{"compound": "LiRaH₃", "space_group": "#221", "method": "r2SCAN", "ρ [g/cc]": 5.63, "E_hull (compound itself excluded from the hull) [meV per atom]": -52, "cohesive energy E_c [eV atom⁻¹]": 2.57}